Computed values

Compound & Symmetry & System & Method & Remark & Magnetic moment [μB/atom] \\
\hline
CsRb2MnO4 & I-42m & - & LAK & - & 0.25 \\
UFe₂Si₂ & I4/mmm, #139 & - & optB88-vdW & doubtful: the cell isn't fully relaxed & 0.17 \\
Sr₄CrFeO₆ & C2/m, #12 & +0.8% uniaxial strain along [001] & vdW-DF2 & - & 0.17 \\
BaMnNiAs₂ & I-4m2, #119 & spins parallel & DFT (PBEsol) & - & 0.57 \\
Co2NiSi2 & P3m1 & - & BEEF-vdW & - & 0.27 \\
RuPtCoAl₃ & P4mm, #99 & +3% biaxial strain in the (001) plane, other dimensions held & DFT (PBEsol) & - & 0.05 \\
Mn₂CoInN & P4/mmm, #123 & - & WC & - & 0.65 \\
OsF6 & R-3 & - & SCAN+rVV10 & - & 0.29 \\